First-principles data

## tetragonal HfZrAuAg (P4mm), neutral zirconium antisite on the hafnium site, 32-atom supercell
PBEsol results
density of electronic states g(E) within roughly 0.4 eV on either side of the Fermi level: 0.517 states/eV per atom

## monoclinic CaZnF5 (C2/c)
AM05 results
density of electronic states g(E) within roughly 0.4 eV on either side of the Fermi level: 1.002 states/eV per atom

## hexagonal Mg3In (P6_3/mmc)
r²SCAN+rVV10 results
density of electronic states g(E) within roughly 0.4 eV on either side of the Fermi level: 0.409 states/eV per atom

## SnGe3PbC5 (R3m)
LDA results
density of electronic states g(E) within roughly 0.4 eV on either side of the Fermi level: 0.225 states/eV per atom

## TiSbSe4, neutral antimony vacancy defect in a sheet, 36-atom supercell
r2SCAN results
density of electronic states g(E) within roughly 0.4 eV on either side of the Fermi level: 0.208 states/eV per atom

## tetragonal Fe2PtPdNi4 (P4/mmm), neutral platinum vacancy defect, 32-atom supercell
PBEsol results
density of electronic states g(E) within roughly 0.4 eV on either side of the Fermi level: 0.897 states/eV per atom
spin polarisation near the Fermi level: -56.53 %
cell spin magnetic moment: 37.11 μ_B
largest on-site spin moment: 3.064 μ_B

## NaCl-type InP, hafnium at the indium position, x_Hf = 25%
r2SCAN results
density of electronic states g(E) within roughly 0.4 eV on either side of the Fermi level: 0.216 states/eV per atom

## orthorhombic YCu4 (Fmmm)
HSE06 results
density of electronic states g(E) within roughly 0.4 eV on either side of the Fermi level: 0.371 states/eV per atom